DFT results

At the r2SCAN level, beta-trigermanium tetranitride (-0.5% biaxial strain parallel to (0001)) shows a calculated band gap of 2.71 eV.